First-principles data

Formula & Space group & System & Method & Remark & Defect formation energy [eV] \\
\hline
GaAl₅As₅Sb & No. 6 & neutral aluminum vacancy (site 5 of 5), 48-atom cell, from the pure elements & r²SCAN & - & 4.0 \\
WPt₂Ge₃ & No. 26 & neutral germanium interstitial, 24-atom cell, from the pure elements & SevenNet-0 (machine-learned potential) & - & 2.0 \\
Ga6NP5 & P3m1 & neutral Ga vacancy (site 2 of 6), 48-atom cell, from the pure elements & r²SCAN & doubtful & 4.3 \\
SrCaMgPAs & Cmc21 & neutral Sr vacancy, 60-atom cell, from the pure elements & PBEsol+D3(BJ) & doubtful: it includes the strain energy of another functional's geometry & 5.3 \\
W4STe7 & Cm & neutral Te-on-W antisite (site 3 of 4), 24-atom cell, from the pure elements & rVV10 & - & 2.7 \\
Hf₄S₂Se₅Te & No. 6 & neutral tellurium vacancy, 48-atom cell, from the pure elements & rVV10 & doubtful & 2.3 \\
Pt₁₂Pd₃Ga & No. 123 & neutral platinum vacancy (site 2 of 5), 32-atom cell, from the pure elements & r²SCAN & - & 0.5 \\
YHf₂Zn₆ & No. 191 & neutral yttrium on the zinc site, 27-atom cell, from the pure elements & r²SCAN & - & 2.6 \\